rhombohedral CdGa4Sb4Se (R3m) by hybrid DFT (HSE06) -> computed smallest direct gap 0.80 eV, computed energy gap including spin-orbit interaction 0.56 eV
cubic AuBaGa (P213) by DFT (r2SCAN) -> magnetic moment 0.00 μ_B/atom
DyFe4Al8 (I4/mmm), (100) surface by DFT (r2SCAN) -> surface energy γ 1.65 J m⁻²
orthorhombic IrOs2 (Cmcm), (010) facet by DFT (r2SCAN) -> electron work function 5.41 eV
tetragonal CdIn2P4Sn (I-42m) by DFT (r2SCAN) -> mass density 4.74 g/cm³, E_hull (compound itself excluded from the hull) 1 meV per atom, energy of cohesion 3.11 eV per atom
LiSnTe2 (C2/c), (22-1) surface by r2SCAN+rVV10 -> electron work function 4.57 eV
orthorhombic AgCKO3 (Ibca) by r2SCAN for the defects, against the other code's G0W0 band edges -> p-type doping limit above the G0W0 VBM 0.04 eV, depth of the n-type pinning level below the G₀W₀ quasiparticle CBM 1.66 eV
tetragonal Hg3Se4Zn (I-42m) by DFT (r2SCAN) -> average volume per atom 27.6 Å³ per atom
triclinic Se5V (P-1) by r2SCAN+rVV10 -> average volume per atom 24.6 Å³ per atom
tetragonal KNdTe4 (P4/nbm) by hybrid DFT (HSE06) -> mass density 5.39 g/cm³, E_hull (compound itself excluded from the hull) -14 meV per atom
cubic N4ScZr3 (Pm-3m), iron at an interstitial site by DFT (r2SCAN) (remark: with the framework broken) -> Fe binding energy (one added atom) -6.41 eV
Ti3P-type SiTa3 by DFT (PBEsol) -> mass density 14.34 g/cm³, E_hull (compound itself excluded from the hull) -15 meV per atom, DOS at the Fermi level 0.57 per eV per atom [observed: density 14.11 g/cm³ (PTi3 type)]
W (Pm-3n), dilute Al solute by DFT (r2SCAN) -> ΔH_sol(Al on W site) 0.05 eV, W-site substitutional solution enthalpy of Al at solute saturation 0.38 eV, Al_W defect relaxation volume ΔV_rel -2.6 Å^3
La7Ru3 (Pnma) by r2SCAN+rVV10 -> formation enthalpy -0.27 eV per atom
eulytine (Bi4O12Si3) by hybrid DFT (HSE06) -> formation enthalpy -2.04 eV per atom
hexagonal IrTc (P-6m2), (0001) facet by DFT (r2SCAN) -> surface energy γ 2.84 J m⁻²
cubic BaH6KRh (F-43m) by hybrid DFT (HSE06) -> computed VBM–CBM gap 4.32 eV
rhombohedral CaOY2 (R-3m), (11-20) facet by DFT (r2SCAN) -> surface energy γ 0.72 J m⁻²
monoclinic AsP7S16Se8Zn8 (Cm) by r2SCAN+D4 -> mass density 3.83 g/cm³, E_hull (compound itself excluded from the hull) 35 meV per atom
monoclinic LaNaO3Pd (C2/m) by DFT (r2SCAN) -> formation enthalpy -2.15 eV per atom
triclinic Lu2O13Te5 (P-1) by hybrid DFT (HSE06) -> computed smallest direct gap 4.34 eV
InSiTe3 (P-31m) by rev-vdW-DF2 -> vacuum level difference across the freestanding monolayer 0.00 eV
Hf2Pd2Au (Cmcm) by DFT (r2SCAN) -> Ead of H using r²SCAN -1.09 eV, Ead of N using r²SCAN -1.96 eV, hydrogen adsorption energy minus nitrogen adsorption energy with the r2SCAN meta-GGA functional 0.869 eV
orthorhombic Ge2Te (Cmcm) by r2SCAN+D4 -> elongation ratio of the Wulff shape 1.18, Wulff shape flatness 3.31, Wulff area fraction of the main facet family 64 %, average surface energy γ_avg of the Wulff particle 0.31 J m⁻², 5 nm particle formation energy 0.096 eV per atom, degree of sphericity of the equilibrium crystal habit 0.71